Compound	Symmetry	System	Method	Remark	Result
Ir(acac)3 adsorbed on Ir(211) precovered with 5.5 H per nm²	-	1.82 nm² cell, acac: acetylacetonate	rev-vdW-DF2	-	net Bader charge of the adsorbate 0.09 e; adsorption-induced work function shift Δφ -1.83 eV; largest harmonic frequency of the adsorbed species 3112 cm⁻¹
TS3 for Si–N cleavage in SiF3-N(SiH3)2 (Si3N4 cluster model) by HF in water	-	6 further explicit waters, etchant at 1 mol/L, associative path; at this point: 2 H transfers	ωB97M-V/SMD//B3LYP-D4	-	Si–N(leaving group) Wiberg bond index 0.58; IAO partial charge of the central Si 1.93 e; IAO partial charge of the leaving nitrogen atom -1.29 e
cassiterite (tin dioxide)	-	Zn substitutional on Sn (ZnSn), charge state -2	PBEsol (partly with r2SCAN force constants) + T-matrix	not checked against measurements; the defect's scattering is probably a little low; a charged defect's resonance can depend on the cell's size; the change in the bonds probably reaches beyond the atoms calculated	frequency of the lowest phonon-scattering resonance, sharp or broad, determined from scattering phase shifts 5.9 THz
amorphous 2:1:1 indium-gallium-zinc oxide	-	Ga atom (neighbours O at 1.87, 1.91 and 1.92 Å; H at 1.55 Å; nearest metal In at 3.01 Å; 1.55 Å from the defect) at an O vacancy with one H 2.3 Å away (charge -1; as H on metal; the missing O was bonded to 1 In and 2 Ga; the metals nearest to the vacant site are Ga at 1.7 Å, In at 1.7 Å, Ga at 2.2 Å, Zn at 3.2 Å and In at 3.2 Å)	LAK ΔSCF on r2SCAN geometries	not checked against measurements; a learned potential made the glass; it may ionize in a larger cell; metals trap two of the electrons, and in HSE06 such forms are almost never as stable as charge +1; without the cell's charged background, about 0.2 eV higher per unit of positive charge	Ga 2p chemical shift in binding energy, referenced to the average of all Ga sites in the defect-free film 0.11 eV
orthorhombic Pmc2₁ MgZnO2 with Hf at 1.3×10²¹ cm⁻³ on 6.25% of Mg sites	-	ordered alloy supercell, periodic charge-neutral doping, pristine r2SCAN lattice constants, SOC not included	LAK on r2SCAN geometries	not checked against measurements	Fermi level referenced to the CBM in the charged, jellium-compensated undoped cell with as many conduction electrons 1.560 eV
atomic I adsorbate on Si-terminated tetragonal WSi2(112) with a preadsorbed I density of 6.4 per nm²	-	1.24 nm² of surface per periodic cell	rev-vdW-DF2	the surface itself rearranges	net Bader charge of the adsorbate -0.30 e; adsorption-induced work function shift Δφ -0.13 eV; largest harmonic frequency of the adsorbed species 140 cm⁻¹
a single Mo adatom on bare β-Si3N4(0001)	-	-	HSE06//r2SCAN+rVV10	the same calculation in r2SCAN+rVV10 missed its lab check on barriers; the surface is metastable, as it has a lower form	activation energy for adatom hopping along the easiest direction 2.636 eV
amorphous In-Ga-Zn oxide (In:Ga:Zn = 1:1:2)	-	O atom (of a hydroxyl; neighbours Zn at 1.90 Å (which has 4 O), Zn at 2.06 Å (4 O), In at 2.32 Å (6 O); H at 1.008 Å; 1.01 Å from the defect) at interstitial H (charge +1; as a hydroxyl; nearest metals Zn at 2.4 Å, Zn at 2.6 Å, Zn at 2.8 Å, Ga at 2.9 Å and In at 3.0 Å), 1 eV broadening, energy scale calibrated to ZnO's measured peak	LAK with a full core hole on r2SCAN geometries	not checked against measurements; a learned potential made the glass; includes a lasting rearrangement of the glass	absolute height of the 1st of 4 peaks in the oxygen K-edge absorption spectrum 1.06 Mb; O K-edge XAS intensity at the top of peak 2 of 4 (as a cross section) 1.34 Mb; O K-edge XANES peak cross-section (peak 3 of 4) 0.56 Mb; O K-edge XAS intensity at the top of peak 4 of 4 (as a cross section) 0.43 Mb
aluminum nitride	-	Mg–S complex (MgAl–SN), charge state 0	r2SCAN	such values missed their lab check	ΔEB(N 1s) relative to the perfect crystal (initial state, mean of 3 atoms 2.4 Å from the defect centre) -0.82 eV; initial-state chemical shift of the nitrogen 1s binding energy for one atom 3.4 Å from the centre of the defect, referenced to the perfect lattice 0.10 eV; initial-state chemical shift of the nitrogen 1s binding energy for one atom 3.7 Å from the centre of the defect, referenced to the perfect lattice 0.28 eV
hydrogenated amorphous silicon, with 10% H (modelled as H12Si108)	-	reaction Si-H + CH3OH → Si-OCH3 + H2 of one molecule with one Si-H bond, at one 1.49 Å bond picked for a low product, with the attacked Si bonded to 1 H and 3 Si, and the leaving H to 1 Si	r2SCAN+rVV10	a learned potential made the glass; some cells of the glass have a lower form	change in zero-point energy on forming the prereaction complex from the gas-phase molecule and the empty glass 0.05 eV; ZPE correction to the TS energy (relative to the gas-phase molecule and the empty glass) -0.07 eV; reaction zero-point correction ΔZPE (vs. free gas and empty glass, by-product outgassed) -0.18 eV
Ni2Al3	P-3m1	vacancy-mediated Sn diffusion, solute Sn substituted for Ni plus an Ni vacancy as the starting pair, whose minimum-energy configuration has Sn on the Al site, rich conditions bounded by the pure elements or by vacancies forming spontaneously, ignoring competing phases	RPBE on r2SCAN geometries	the same calculation in r2SCAN missed its lab check; an upper bound; diffusion in real samples may be far faster	activation energy for diffusion including vacancy formation in the nickel-rich limit 3.12 eV; activation energy for diffusion including vacancy formation in the aluminum-rich limit 1.63 eV
monoclinic hafnium oxide	P21/c	Sc–H complex (Sc_Hf–H_i), charge -1, spin 1/2, about C1 symmetry, nucleus: Sc with 7 O at 2.10 to 2.23 Å and 1 H at 2.38 Å, part of the defect, 4.14 Å from the atom with the most spin	PBEsol on HSE06 geometries	not checked against measurements; this charge is never the stable one	nuclear quadrupole coupling constant of ⁴⁵Sc 5.65 MHz